First-principles data

Within HSE06 + SOC, the Ge₀.₈₇₅Sn₀.₁₂₅/Si₀.₅₃₁₂₅Ge₀.₄₆₈₇₅ heterojunction on a (001) Ge substrate is found to have a CBM of Si₀.₅₃₁₂₅Ge₀.₄₆₈₇₅ relative to Ge₀.₈₇₅Sn₀.₁₂₅ of -0.295 eV, a VBM of Ge₀.₈₇₅Sn₀.₁₂₅ relative to Si₀.₅₃₁₂₅Ge₀.₄₆₈₇₅ of 0.557 eV and a calculated bandgap of Si₀.₅₃₁₂₅Ge₀.₄₆₈₇₅ of 0.646 eV.

WSe2 on MoTe2 was studied in r²SCAN+rVV10, where its E_bind equals 17.3 meV/Å², its interlayer distance equals 3.74 Å and its interlayer dipole step equals 0.0411 eV.

Within r²SCAN+rVV10, tetragonal HgCdTe₂(100) [zincblende (110)] on top of tetragonal Sr₃SiO₅(101) is found to have a work of separation of 0.657 J m-2, a smallest cross-interface atomic separation of 2.14 Å and a dipole potential step across the interface of 1.24 eV.

the rhombohedral Ba₃W₂O₉(112̄0)/tetragonal SnO₂(101) heterojunction was studied in r²SCAN+rVV10 with HSE06 band edges, where its VBM of Ba₃W₂O₉ relative to SnO₂ equals 0.437 eV and its CBM of Ba₃W₂O₉ relative to SnO₂ equals 2.51 eV.

Within r²SCAN+rVV10 with HSE06 band edges, the cubic SrO(100)/cubic ScN(100) heterojunction is found to have a VBM of SrO relative to ScN of -1.68 eV and a CBM of SrO relative to ScN of 2.17 eV.

Within r²SCAN+rVV10, the N-terminated Ta₂N(0001)–Na(110) interface is found to have a work of separation of 1.36 J m-2, an effective work of adhesion min(W_sep, 2γ_metal) of 0.526 J m-2, an equilibrium contact angle of 0 deg and an interfacial distance of 1.78 Å.

Within r²SCAN+rVV10, hexagonal Er(101̄0) on top of orthorhombic LaAsTe(001) is found to have a smallest cross-interface atomic separation of 2.97 Å and a dipole potential step across the interface of -0.0624 eV.

Within r²SCAN+rVV10, cubic La(110) on top of cubic LaAlO₃(110) is found to have a smallest cross-interface atomic separation of 2.54 Å and a dipole potential step across the interface of -0.0644 eV.

Within HSE06 + SOC, Si0.46875Ge0.53125/Si0.40625Ge0.59375 on Si0.25Ge0.75(001) is found to have a CBM of Si₀.₄₀₆₂₅Ge₀.₅₉₃₇₅ relative to Si₀.₄₆₈₇₅Ge₀.₅₃₁₂₅ of 0.0619 eV, a VBM of Si₀.₄₆₈₇₅Ge₀.₅₃₁₂₅ relative to Si₀.₄₀₆₂₅Ge₀.₅₉₃₇₅ of -0.0388 eV, a calculated bandgap of Si₀.₄₆₈₇₅Ge₀.₅₃₁₂₅ of 0.836 eV and a calculated bandgap of Si₀.₄₀₆₂₅Ge₀.₅₉₃₇₅ of 0.860 eV.

Within r²SCAN+rVV10, orthorhombic TiSi(110) on top of cubic Bi₄Si₃O₁₂(110) is found to have a smallest cross-interface atomic separation of 1.91 Å and a dipole potential step across the interface of 0.511 eV.

the Ge/Si₀.₉₀₆₂₅Sn₀.₀₉₃₇₅ heterojunction on a (001) Si₀.₉₀₆₂₅Sn₀.₀₉₃₇₅ substrate was studied in HSE06 + SOC, where its CBM of Si₀.₉₀₆₂₅Sn₀.₀₉₃₇₅ relative to Ge equals -0.483 eV, its VBM of Ge relative to Si₀.₉₀₆₂₅Sn₀.₀₉₃₇₅ equals 0.658 eV and its calculated bandgap of Ge equals 0.677 eV.

the HfN(001)–CoAl(110) interface was studied in r²SCAN+rVV10, where its work of separation equals 3.21 J m-2, its effective work of adhesion min(W_sep, 2γ_metal) equals 3.21 J m-2, its equilibrium contact angle equals 78.3 deg and its interfacial distance equals 2.22 Å.